Calculated properties

- SiH(CH₃)₂* fragmentation step giving SiHCH₃* + CH₃* on an Ru(0001) slab: harmonic transition-state theory on rev-vdW-DF2 (remark: this method missed its lab check on barriers) log10 k_fwd (s⁻¹) at 200 °C 8.7, log10 k_fwd (s⁻¹) at 300 °C 9.4, log10 k_fwd (s⁻¹) at 400 °C 9.9
- dissociation of adsorbed BF₃ into adsorbed BF₂ and F on Mo(321): harmonic transition-state theory on optB88-vdW//rev-vdW-DF2 (remark: the same calculation in rev-vdW-DF2 missed its lab check on barriers) log10 k_fwd (s⁻¹) at 200 °C 10.9, log10 k_fwd (s⁻¹) at 300 °C 11.2, log10 k_fwd (s⁻¹) at 400 °C 11.5, log10(k_rev/s⁻¹) at 300 °C, per site at unit coverages 5.4, base-10 logarithm of the reactive sticking coefficient at 300 °C 0.0